compound & system & functional & remark & binding energy of occupied level 10, counted from the highest, with levels of like energy grouped [eV] & binding energy of occupied level 11, counted from the highest, with levels of like energy grouped [eV] \\
\hline
gaseous 1,3-C4H6 & name: 1,3-butadiene & G0W0@ωB97X-D3(BJ)//ωB97X-D3(BJ) & not checked against measurements & 23.7 & 25.6 \\